| compound | case | theory | remark | total reaction energy per atom removed [eV] |
|---|---|---|---|---|
| HfF4(100) | reaction Hf* + 4 F* + Sn(acac)2(g) → Hf vacancy + HfF3(acac)(g) + SnF(acac)(g) at a top Hf atom (originally bonded to 6 F), 1.52 nm² surface cell | RPBE//r²SCAN+rVV10 | r2SCAN+rVV10 missed its lab check on which materials etch | 0.29 |
| SnF4(001) | reaction Sn* + 4 F* + 2 Hhfac(g) → Sn vacancy + SnF2(hfac)2(g) + 2 HF(g) at a top Sn atom (originally bonded to 6 F), 1.65 nm² surface cell | r²SCAN+rVV10 | this method missed its lab check on which materials etch | 3.74 |